Simulation summary

rigid-ion Morse (force field) run on Al1 Mg1 O4 Sc1 (Imma, no. 74) finished: mixing energy relative to MgAl2O4 and MgSc2O4 in the Fd-3m structure = 61.54 meV atom⁻¹